First-principles data

AlAs2Ga7Sb6 [Cm, #8], neutral V_Ga defect (site 4 of 5), 32-atom supercell by r2SCAN meta-GGA -> mean outward shift of the defect site's first shell of neighbours -0.238 Å, largest shift of a host atom 0.261 Å
Cu3Pt2 [P42/m, #84], Au_Pt defect, substitution level 1/12 by DFT (PBEsol) -> density of states within about 0.4 eV of the Fermi level 0.592 states/eV per atom
ordered Sn0.3Ge0.1Si0.6 [R3m, #160], In_Sn defect (site 2 of 3), substitution level 1/12 by r²SCAN+rVV10 -> substitution energy 0.26 eV
Cu7Pd [Fm-3m, #225], Ag_Pd defect, substitution level 1/4 by DFT (PBEsol) -> density of states within about 0.4 eV of the Fermi level 0.285 states/eV per atom